First-principles data

Compound	System	Theory	q_B(reacting Bi, TS) [e]	q_B(reacting P, TS) [e]
clean GaP (110)	reaction Bi (adatom) + P (top layer) → Bi (top layer) + P (adatom) (an adatom's exchange into the top layer), in-plane supercell area 1.25 nm²	r2SCAN+rVV10	0.10	-0.59